First-principles data

compound & symmetry & case & functional & remark & result & measured \\
\hline
gas-phase reaction Zn(NEt2)2 + NH3 → Zn(NH2)(NEt2) + HNEt2 & - & - & PBE0-D3(BJ) & - & magnitude of the imaginary frequency at the transition state 1329 cm⁻¹; N···H separation in the TS structure for the bond undergoing scission 1.277 Å; Zn···N separation in the TS structure for the bond undergoing scission 2.030 Å; length of the incipient N-H bond at the first-order saddle point 1.342 Å; length of the incipient Zn-N bond at the first-order saddle point 2.025 Å & - \\
free-standing (101) slab of tetragonal (P42/nmc) Hf$_{0.5}$Zr$_{0.5}$O$_2$ with 6 cation layers & - & indexed on a 3.6 × 3.6 × 5.2 Å cell, Hf and Zr in alternate planes, bare, doped with 2 N for O and 1 O vacancy per 45 Å² cell, dopants in the middle layers & r2SCAN+rVV10 & not checked against measurements; the doped film is only metastable & reaction energy for N doping by NH$_3$ with H$_2$O given off 3.003 eV per N; absolute difference in vacuum-level step between the doped and undoped films 0.51 eV & - \\
intermediate of the gas-phase protolysis Mo(CH2CHCH2)Cp(CO)2 + HCl → MoCpCl(CO)2 + CH3CHCH2 & - & singlet, of the bonds that change in the reaction only the original Mo-C and the new H-C are present & r2SCAN-D4//ωB97X-D3(BJ) & not checked against measurements & H(298 K) − ΣH(free reactants, 298 K) 86.9 kJ mol⁻¹ & - \\
pristine Cu(111) & - & reaction Ru(tmm)(CO)3 → Ru(tmm)(CO)2* + CO* (Ru(tmm)(CO)3 = tricarbonyl(trimethylenemethane)ruthenium) at a full inhibitor layer of pyridine (bound by pyridine → C5H4N* + ½ H2; 4.7 per nm²), surface cell area 1.48 nm² & r2SCAN+rVV10 & not checked against measurements; a surface atom is drawn up, over an unknown barrier & ΔE$_{rxn}$ (separated reactants → adsorbed products) 1.76 eV & - \\
the gas-phase reaction Rh(cod)Cp → Rh(cod) + Cp & - & cod: 1,5-cyclooctadiene & a collision-limit estimate on ωB97M(2)//PBE0-D3(BJ) with Lindemann falloff & not checked against measurements; far from the other functionals & decadic logarithm of the maximum rate coefficient in s⁻¹ at 300 °C in 100 Pa of N$_2$ -19.2 & - \\
gas-phase dissociation [(InBr3)2]⁻ → InBr3⁻ + InBr3 & - & - & ωB97M-V//ωB97X-D3(BJ) & not checked against measurements & dissociation energy D_0 1.51 eV & - \\
nickel monosilicide (NiSi) & Pnma, orthorhombic & (101) surface plane, outer planes as cut: Si/Ni/Ni/Ni2 at depths of 0.0/0.1/0.2/1.6 Å, axes: 5.2 × 3.4 × 5.6 Å & optB88-vdW//rev-vdW-DF2 & not checked against measurements & vacuum work function 4.8 eV & NiSi (Pnma): work function 4.82 eV \\
amorphous InGaZnO$_4$ quenched at 3 K/ps & - & Zn atom (bonded to 4 O at 1.91 to 2.24 Å), defect-free, melt-quenched sample 3 & r2SCAN & such values missed their lab check; a learned potential made the glass; the sign means little, as η is near 1 & C_Q (e²qQ/h) of ⁶⁷Zn -32.1 MHz; quadrupolar asymmetry 0.94 & - \\
atomic Zn adsorbed on W(110) & - & - & rev-vdW-DF2 & - & ΔE$_{ZPE}$ upon adsorption 0.02 eV; net QTAIM charge on the adsorbate -0.02 e; work-function difference between the surface with and without the adsorbate, one adsorbate per 1.14 nm² -0.24 eV; highest harmonic wavenumber of the adsorbate 156 cm⁻¹ & - \\
bare Ir(111) surface & - & Cl atom (in Cl3Ge; bonded to Ge) of reacted GeCl4 (split into Cl3Ge (on Ir) and Cl (on Ir)), coverage 0.98 × 10¹⁴ cm⁻² & r2SCAN+rVV10 & other products may be lower & Cl-Ge bond distance 2.14 Å; height above the topmost non-hydrogen atom of the adsorbate-free surface 4.2 Å & - \\
gas-phase ion-pair formation e⁻ + C3F8 → i-C3F7⁺ + F⁻ + e⁻ & - & parent molecule: octafluoropropane & B2GP-PLYP-D3(BJ)//ωB97X-D3(BJ) & not checked against measurements & thermodynamic energy threshold E$_{thr}$ at 0 K 11.58 eV & - \\
CF$_3$⁺ + CF$_3$CH$_2$ + 2e⁻ fragmentation channel of gas-phase CF$_3$CH$_2$CF$_3$ under electron impact & - & parent molecule: 1,1,1,3,3,3-hexafluoropropane & PBE0-D3(BJ)//ωB97X-D3(BJ) & - & thermodynamic energy threshold E$_{thr}$ at 0 K 13.07 eV & - \\
free-standing (100) film of 5 cation layers cut from body-centred tetragonal (P42/mnm) AlN & - & clean slab, indexed to a 5.3 × 5.3 × 3.1 Å bulk cell & HSE06 on r2SCAN+rVV10 geometries & not checked against measurements; the k-mesh can miss a band edge & ionization energy averaged over both surfaces 6.31 eV; E$_{ea}$ averaged over the two sides 1.90 eV; calculated E$_{gap}$ (counting any surface states) 4.4 eV & - \\
a-Al$_2$O$_3$ (7.2 OH/nm²) & - & tetrakis(dimethylamido)hafnium adsorbed on a full inhibitor layer of bis(dimethylamino)dimethylsilane (bound by SiMe2(NMe2)2 + H* → SiC4H12N* + C2H7N; 1.8 per nm²), less one molecule per cell,, 10 Pa gas pressure, 1.11 nm² cell & transition-state theory on optB88-vdW//r2SCAN+rVV10 & not checked against measurements; crowded by its periodic images; one patch of a glass that a learned potential made; the slab has a lower form; with estimated vibrations & log10 of the equilibrium fractional coverage of the molecular (non-dissociated) precursor state at 250 °C, ignoring its reactions -2.9 & - \\
chain-breaking step C6* → CCCC* + C2* on the Si-terminated NiSi$_2$(111) slab & - & chain-C6: a chain of bare carbon atoms & optB88-vdW//rev-vdW-DF2 & not checked against measurements; the surface itself rearranges & reaction energy with each species adsorbed separately 1.29 eV & - \\
interstitial Ge solute atom in hydrogen-containing amorphous silicon nitride (SiN:H, 20% H) & - & total charge +1, E$_F$ halfway between the band edges, sample mean over cells with the metal at each cell's lowest-energy site & DD-PBE0 on r2SCAN geometries & not checked against measurements; the glass is a bond-switching model; the guest binds to a flaw of the glass in some cells & dissolution energy with respect to a free Ge atom -1.15 eV & - \\